Within rev-vdW-DF2//r2SCAN+rVV10, the ligand transfer F* + Si(CH3)4 → CH3* + SiF(CH3)3, which hands CH3 to a top La atom (originally bonded to 9 F) on (0001) LaF₃ (1.33 nm² cell) (remark: r2SCAN+rVV10 missed its lab check on barriers; other bonds change too) is found to have a reverse barrier (from the adsorbed products) of 0.33 eV.